[r²SCAN] Zn3Mg2O5 (#8): minimum first-shell distance around O = 1.957 Å, longest center-to-vertex distance in the O coordination polyhedron = 1.986 Å
[PBE+D3(BJ)] ice VIII (H2O) (I41/amd), +0.5% biaxial strain in the (001) plane (remark: doubtful): minimum first-shell distance around O = 0.991 Å, longest center-to-vertex distance in the O coordination polyhedron = 0.991 Å
[r²SCAN] wolframite-type ScNbO4 (P2/c) (remark: doubtful): minimum first-shell distance around O = 1.882 Å
[GGA-PBEsol] SnZrPb2O6 (#8): minimum first-shell distance around O = 2.015 Å, longest center-to-vertex distance in the O coordination polyhedron = 2.159 Å
[DFT-LDA] MgCd2Zn3O6 (P3m1) (remark: doubtful): minimum first-shell distance around O = 1.908 Å
[r²SCAN] VTaO5 (#6), 3 GPa (remark: doubtful): minimum first-shell distance around O = 1.664 Å, longest center-to-vertex distance in the O coordination polyhedron = 2.127 Å
[GGA-PBEsol] V2TiHfO8 (#6): minimum first-shell distance around O = 1.713 Å, longest center-to-vertex distance in the O coordination polyhedron = 2.076 Å
[r²SCAN] LuLaSi2O7 (#5): minimum first-shell distance around O = 1.619 Å, longest center-to-vertex distance in the O coordination polyhedron = 1.663 Å
[GGA-PBEsol] VNbO5 (#8): minimum first-shell distance around O = 1.591 Å, longest center-to-vertex distance in the O coordination polyhedron = 2.161 Å
[GGA-PBEsol] SiO2 (silicon(IV) oxide) (#15): minimum first-shell distance around O = 1.610 Å, longest center-to-vertex distance in the O coordination polyhedron = 1.622 Å
[GGA-PBEsol] AlGaIn2O6 (#8): minimum first-shell distance around O = 1.766 Å, longest center-to-vertex distance in the O coordination polyhedron = 1.870 Å
[GGA-PBEsol] β-hafnium molybdate: minimum first-shell distance around O = 1.692 Å, longest center-to-vertex distance in the O coordination polyhedron = 2.393 Å
[GGA-PBEsol] HfZrO4 (hafnium zirconate) (#4): minimum first-shell distance around O = 2.034 Å, longest center-to-vertex distance in the O coordination polyhedron = 2.243 Å
[GGA-PBEsol] SnSi2O6 (#5): minimum first-shell distance around O = 1.631 Å, longest center-to-vertex distance in the O coordination polyhedron = 1.648 Å
[GGA-PBE] Sn4CdZnO6 (#8): minimum first-shell distance around O = 2.101 Å, longest center-to-vertex distance in the O coordination polyhedron = 2.337 Å
[GGA-PBE] HT-clinoenstatite magnesium metasilicate: minimum first-shell distance around O = 1.604 Å, longest center-to-vertex distance in the O coordination polyhedron = 1.694 Å